DFT results

film of ScB2 on AlGaN2(000-1) by r²SCAN -> interface energy -1.03 J/m²